First-principles data

DFT-HSE06 predicts that tungsten on the indium site with added hydrogen near the interface of a-Al2O3 on a-In3GaZn2O8 (d_int = 0.3 Å (in a-In3GaZn2O8, from interface #1)) (remark: one site in one model; a metastable level; the glass itself may hold the carrier; this method missed its lab check) has an Et − Ev (+3/+2), a-In3GaZn2O8 of 2.23 eV.
HISS predicts that an O vacancy with added S near the interface of amorphous HfO2 on amorphous In3GaZn2O8 (0.5 Å into the amorphous In3GaZn2O8 from interface 1) (remark: one site in one model; a metastable level in HSE06; the glass itself may hold the carrier; the same calculation in HSE06 missed its lab check) has an Et − Ev (+2/+1), a-In3GaZn2O8 of 2.52 eV and an Et − Ev (+1/0), a-In3GaZn2O8 of 0.87 eV.